DD-PBE0 on HSE06 geometries run on monoclinic ZrO2 (space group P21/c), (Cl_O + Nb_Zr) complex, charge 0, spin 1, on the O site with 3 Zr at a mean 2.09 Å, about C1 symmetry, nucleus: Zr with 6 O at 2.04 to 2.26 Å and 1 Cl at 2.62 Å, 3.6 Å from the atom with the most spin (remark: hardly checked against measurements for such a metal; the isotropic part lacks core polarization) finished: axial ⁹¹Zr hyperfine coupling b (A∥ = a + 2b) = -0.45 MHz
PBEsol on HSE06 geometries run on Hf1 O4 Zr1 (space group Pc), (Al_Zr + Ta_Hf) complex, polar orthorhombic phase, Hf and Zr in alternate (001) planes, charge +1, spin 1/2, about C1 symmetry, nucleus: Zr with 7 O at 2.04 to 2.30 Å, 3.67 Å from the atom with the most spin (remark: hardly checked against measurements for such a metal; a lower, rearranged state exists; the isotropic part lacks core polarization) finished: axial ⁹¹Zr hyperfine coupling b (A∥ = a + 2b) = 0.18 MHz